{"formula": "ordered In0.5Al0.5N", "sg": "R3m, #160", "case": "at 1.5 GPa", "xc": "PBEsol", "lowest optical phonon at the zone centre (negative if imaginary) [cm⁻¹]": 138.0}
{"formula": "Ga3PSb2", "sg": "I4/mmm, #139", "case": "on the lattice of In3PSb2", "xc": "LDA", "calculated band gap [eV]": 0.0}